Computed values

With LAK with a full core hole on r2SCAN geometries, we obtain for an O atom (neighbours Ga at 1.78 Å (which has 4 O), In at 2.06 Å (6 O), In at 2.08 Å (5 O)) in amorphous In-Ga-O with In:Ga = 3:1 (defect-free, quenched sample 4, 1 eV broadening, energy scale calibrated to ZnO's measured peak) (remark: such values missed their lab check; a learned potential made the glass) an onset of the O K-edge absorption (where the cross-section reaches 0.25 Mb) of 532.11 eV, a centroid of the O K-edge absorption (over 528 to 548 eV) of 538.82 eV, a peak energy of the O K-edge absorption (1st of 3 peaks) of 533.8 eV, a peak energy of the O K-edge absorption (2nd of 3 peaks) of 539.8 eV and a peak energy of the O K-edge absorption (3rd of 3 peaks) of 544.0 eV. With LAK with a full core hole on r2SCAN geometries, we obtain for an O atom (neighbours Zn at 1.91 Å (which has 4 O), Zn at 1.98 Å (4 O), In at 2.10 Å (4 O); 1.74 Å from the defect) at an O vacancy (charge +2; the missing O was bonded to 2 In and 2 Zn; nearest metals In at 2.2 Å, Zn at 2.2 Å, Zn at 2.2 Å, In at 2.3 Å and Zn at 3.6 Å) in amorphous InGaZnO_x (In/Ga/Zn molar ratio 5/1/6) (1 eV broadening, energy scale calibrated to ZnO's measured peak) (remark: such values missed their lab check; a learned potential made the glass; includes a lasting rearrangement of the glass) an onset of the O K-edge absorption (where the cross-section reaches 0.25 Mb) of 531.26 eV, a centroid of the O K-edge absorption (over 528 to 548 eV) of 538.29 eV, a peak energy of the O K-edge absorption (1st of 4 peaks) of 533.0 eV, a peak energy of the O K-edge absorption (2nd of 4 peaks) of 539.8 eV, a peak energy of the O K-edge absorption (3rd of 4 peaks) of 541.7 eV and a peak energy of the O K-edge absorption (4th of 4 peaks) of 544.6 eV. Calculations on an O atom (neighbours Zn at 1.93 Å (which has 4 O), Zn at 1.99 Å (4 O), In at 2.10 Å (6 O), In at 2.24 Å (6 O)) in amorphous In-Zn-O with In:Zn = 1:1 (defect-free, quenched sample 4, 1 eV broadening, energy scale calibrated to ZnO's measured peak) with r2SCAN with half a core hole (remark: such values missed their lab check; a learned potential made the glass) yield an onset of the O K-edge absorption (where the cross-section reaches 0.25 Mb) of 531.70 eV, a centroid of the O K-edge absorption (over 528 to 548 eV) of 538.85 eV, a peak energy of the O K-edge absorption (1st of 2 peaks) of 534.8 eV and a peak energy of the O K-edge absorption (2nd of 2 peaks) of 539.1 eV. With r2SCAN with a full core hole, we obtain for the mean spectrum of 8 random O atoms in amorphous In-Zn-O with In:Zn = 1:3 (defect-free, quenched sample 1, 1 eV broadening, energy scale calibrated to ZnO's measured peak) (remark: such values missed their lab check; a learned potential made the glass) an onset of the O K-edge absorption (where the cross-section reaches 0.25 Mb) of 531.78 eV, a centroid of the O K-edge absorption (over 528 to 548 eV) of 538.49 eV and a peak energy of the O K-edge absorption (the only peak) of 533.9 eV. With LAK with a full core hole on r2SCAN geometries, we obtain for an O atom (of a hydroxyl; neighbours Ga at 1.92 Å (which has 5 O), Zn at 2.00 Å (4 O); H at 0.995 Å; 1.0 Å from the defect) at interstitial H (charge +1; as a hydroxyl; nearest metals Ga at 2.3 Å, Zn at 2.5 Å, Zn at 2.9 Å, In at 3.0 Å and In at 3.1 Å) in amorphous InGaZnO_x (In/Ga/Zn molar ratio 2/2/1) (1 eV broadening, energy scale calibrated to ZnO's measured peak) (remark: such values missed their lab check; a learned potential made the glass) an onset of the O K-edge absorption (where the cross-section reaches 0.25 Mb) of 534.10 eV, a centroid of the O K-edge absorption (over 528 to 548 eV) of 539.24 eV, a peak energy of the O K-edge absorption (1st of 3 peaks) of 535.7 eV, a peak energy of the O K-edge absorption (2nd of 3 peaks) of 539.0 eV and a peak energy of the O K-edge absorption (3rd of 3 peaks) of 543.5 eV. Calculations on an O atom (neighbours Zn at 1.82 Å (which has 4 O), Zn at 1.89 Å (4 O), Zn at 1.91 Å (4 O); 2.63 Å from the defect) at an O vacancy (charge +2; the missing O was bonded to 1 Ga and 2 Zn; nearest metals Zn at 1.9 Å, Ga at 2.4 Å, Zn at 2.5 Å, Ga at 2.8 Å and Zn at 3.6 Å) in amorphous InGaZnO_x (In/Ga/Zn molar ratio 1/3/6) (1 eV broadening, energy scale calibrated to ZnO's measured peak) with r2SCAN with a full core hole (remark: such values missed their lab check; a learned potential made the glass) yield an onset of the O K-edge absorption (where the cross-section reaches 0.25 Mb) of 531.27 eV, a centroid of the O K-edge absorption (over 528 to 548 eV) of 539.08 eV, a peak energy of the O K-edge absorption (1st of 4 peaks) of 534.2 eV, a peak energy of the O K-edge absorption (2nd of 4 peaks) of 536.4 eV, a peak energy of the O K-edge absorption (3rd of 4 peaks) of 540.8 eV and a peak energy of the O K-edge absorption (4th of 4 peaks) of 543.0 eV. With r2SCAN with half a core hole, we obtain for an O atom (neighbours Ga at 1.85 Å (which has 4 O), Zn at 1.90 Å (4 O), In at 2.26 Å (6 O), In at 2.32 Å (6 O)) in amorphous form of InGaZnO4 (defect-free, quenched sample 8, 1 eV broadening, energy scale calibrated to ZnO's measured peak) (remark: such values missed their lab check; a learned potential made the glass) an onset of the O K-edge absorption (where the cross-section reaches 0.25 Mb) of 532.52 eV, a centroid of the O K-edge absorption (over 528 to 548 eV) of 539.01 eV, a peak energy of the O K-edge absorption (1st of 2 peaks) of 534.3 eV and a peak energy of the O K-edge absorption (2nd of 2 peaks) of 537.9 eV. Calculations on an O atom (neighbours In at 2.05 Å (which has 5 O), In at 2.09 Å (5 O), In at 2.17 Å (5 O); 2.78 Å from the defect) at an O vacancy (charge +2; the missing O was bonded to 4 In; nearest metals In at 2.1 Å, In at 2.2 Å, In at 2.9 Å, In at 3.0 Å and In at 3.9 Å) in amorphous form of In2O3 (1 eV broadening, energy scale calibrated to ZnO's measured peak) with r2SCAN with a full core hole (remark: such values missed their lab check; a learned potential made the glass) yield an onset of the O K-edge absorption (where the cross-section reaches 0.25 Mb) of 531.24 eV, a centroid of the O K-edge absorption (over 528 to 548 eV) of 538.25 eV, a peak energy of the O K-edge absorption (1st of 4 peaks) of 533.0 eV, a peak energy of the O K-edge absorption (2nd of 4 peaks) of 537.5 eV, a peak energy of the O K-edge absorption (3rd of 4 peaks) of 540.1 eV and a peak energy of the O K-edge absorption (4th of 4 peaks) of 542.4 eV. With LAK with a full core hole on r2SCAN geometries, we obtain for an O atom (neighbours In at 2.11 Å (which has 6 O), In at 2.12 Å (6 O), In at 2.21 Å (6 O)) in amorphous InGaZnO_x (In/Ga/Zn molar ratio 5/1/3) (defect-free, quenched sample 1, 1 eV broadening, energy scale calibrated to ZnO's measured peak) (remark: such values missed their lab check; a learned potential made the glass) an onset of the O K-edge absorption (where the cross-section reaches 0.25 Mb) of 530.99 eV, a centroid of the O K-edge absorption (over 528 to 548 eV) of 538.56 eV, a peak energy of the O K-edge absorption (1st of 5 peaks) of 532.7 eV, a peak energy of the O K-edge absorption (2nd of 5 peaks) of 537.9 eV, a peak energy of the O K-edge absorption (3rd of 5 peaks) of 539.5 eV and a peak energy of the O K-edge absorption (4th of 5 peaks) of 544.1 eV. With LAK with a full core hole on r2SCAN geometries, we obtain for an O atom (neighbours Ga at 1.82 Å (which has 4 O), Ga at 1.89 Å (5 O), In at 2.09 Å (5 O); 2.66 Å from the defect) at an O vacancy (charge 0; the missing O was bonded to 1 In, 2 Ga and 1 Zn; nearest metals Ga at 1.6 Å, In at 1.7 Å, Ga at 2.5 Å, Zn at 2.6 Å and In at 3.8 Å) in amorphous InGaZnO_x (In/Ga/Zn molar ratio 1/2/1) (1 eV broadening, energy scale calibrated to ZnO's measured peak) (remark: such values missed their lab check; a learned potential made the glass) an onset of the O K-edge absorption (where the cross-section reaches 0.25 Mb) of 532.26 eV, a centroid of the O K-edge absorption (over 528 to 548 eV) of 538.82 eV, a peak energy of the O K-edge absorption (1st of 3 peaks) of 534.2 eV, a peak energy of the O K-edge absorption (2nd of 3 peaks) of 537.7 eV and a peak energy of the O K-edge absorption (3rd of 3 peaks) of 540.2 eV. Calculations on an O atom (of a hydroxyl; neighbours Ga at 1.86 Å (which has 5 O), Ga at 1.95 Å (5 O); H at 0.970 Å; 0.97 Å from the defect) at interstitial H (charge +1; as a hydroxyl; nearest metals Ga at 2.3 Å, Ga at 2.3 Å, Ga at 2.8 Å, Ga at 2.8 Å and Ga at 3.2 Å) in amorphous form of Ga2O3 (1 eV broadening, energy scale calibrated to ZnO's measured peak) with r2SCAN with half a core hole (remark: such values missed their lab check; a learned potential made the glass) yield an onset of the O K-edge absorption (where the cross-section reaches 0.25 Mb) of 534.94 eV, a centroid of the O K-edge absorption (over 528 to 548 eV) of 540.65 eV, a peak energy of the O K-edge absorption (1st of 2 peaks) of 537.0 eV and a peak energy of the O K-edge absorption (2nd of 2 peaks) of 539.1 eV. Calculations on an O atom (neighbours Zn at 1.87 Å (which has 4 O), In at 2.16 Å (6 O), In at 2.25 Å (5 O), In at 2.26 Å (5 O); 2.75 Å from the defect) at an O vacancy (charge +2; the missing O was bonded to 3 In and 1 Zn; nearest metals In at 2.2 Å, In at 2.2 Å, In at 2.4 Å, Zn at 2.9 Å and In at 3.6 Å) in amorphous InGaZnO_x (In/Ga/Zn molar ratio 2/1/1) (1 eV broadening, energy scale calibrated to ZnO's measured peak) with LAK with a full core hole on r2SCAN geometries (remark: such values missed their lab check; a learned potential made the glass; includes a lasting rearrangement of the glass) yield an onset of the O K-edge absorption (where the cross-section reaches 0.25 Mb) of 531.47 eV, a centroid of the O K-edge absorption (over 528 to 548 eV) of 538.49 eV, a peak energy of the O K-edge absorption (1st of 4 peaks) of 533.8 eV, a peak energy of the O K-edge absorption (2nd of 4 peaks) of 538.4 eV, a peak energy of the O K-edge absorption (3rd of 4 peaks) of 541.8 eV and a peak energy of the O K-edge absorption (4th of 4 peaks) of 543.6 eV. Calculations on an O atom (neighbours Ga at 1.83 Å (which has 4 O), Zn at 1.92 Å (4 O), Zn at 1.98 Å (4 O)) in amorphous InGaZnO_x (In/Ga/Zn molar ratio 1/1/4) (defect-free, quenched sample 2, 1 eV broadening, energy scale calibrated to ZnO's measured peak) with LAK with a full core hole on r2SCAN geometries (remark: such values missed their lab check; a learned potential made the glass) yield an onset of the O K-edge absorption (where the cross-section reaches 0.25 Mb) of 532.24 eV, a centroid of the O K-edge absorption (over 528 to 548 eV) of 538.41 eV, a peak energy of the O K-edge absorption (1st of 2 peaks) of 534.4 eV and a peak energy of the O K-edge absorption (2nd of 2 peaks) of 536.9 eV. With LAK with a full core hole on r2SCAN geometries, we obtain for an O atom (neighbours Ga at 1.81 Å (which has 5 O), In at 2.13 Å (6 O), In at 2.18 Å (6 O)) in amorphous InGaZnO_x (In/Ga/Zn molar ratio 3/1/1) (defect-free, quenched sample 1, 1 eV broadening, energy scale calibrated to ZnO's measured peak) (remark: such values missed their lab check; a learned potential made the glass) an onset of the O K-edge absorption (where the cross-section reaches 0.25 Mb) of 532.22 eV, a centroid of the O K-edge absorption (over 528 to 548 eV) of 538.15 eV, a peak energy of the O K-edge absorption (1st of 2 peaks) of 534.4 eV and a peak energy of the O K-edge absorption (2nd of 2 peaks) of 537.8 eV. With r2SCAN with half a core hole, we obtain for an O atom (neighbours Ga at 1.85 Å (which has 4 O), Zn at 1.94 Å (4 O), In at 2.06 Å (5 O)) in amorphous InGaZnO_x (In/Ga/Zn molar ratio 3/1/2) (defect-free, quenched sample 3, 1 eV broadening, energy scale calibrated to ZnO's measured peak) (remark: such values missed their lab check; a learned potential made the glass) an onset of the O K-edge absorption (where the cross-section reaches 0.25 Mb) of 532.15 eV, a centroid of the O K-edge absorption (over 528 to 548 eV) of 538.89 eV, a peak energy of the O K-edge absorption (1st of 4 peaks) of 534.4 eV, a peak energy of the O K-edge absorption (2nd of 4 peaks) of 536.8 eV, a peak energy of the O K-edge absorption (3rd of 4 peaks) of 541.8 eV and a peak energy of the O K-edge absorption (4th of 4 peaks) of 547.3 eV. Calculations on an O atom (neighbours Zn at 1.94 Å (which has 4 O), In at 2.03 Å (4 O), In at 2.03 Å (6 O)) in amorphous InGaZnO_x (In/Ga/Zn molar ratio 10/1/1) (defect-free, quenched sample 4, rearranged to a lower form, 1 eV broadening, energy scale calibrated to ZnO's measured peak) with r2SCAN with a full core hole (remark: such values missed their lab check; a learned potential made the glass) yield an onset of the O K-edge absorption (where the cross-section reaches 0.25 Mb) of 531.25 eV, a centroid of the O K-edge absorption (over 528 to 548 eV) of 538.34 eV, a peak energy of the O K-edge absorption (1st of 2 peaks) of 532.7 eV and a peak energy of the O K-edge absorption (2nd of 2 peaks) of 536.0 eV.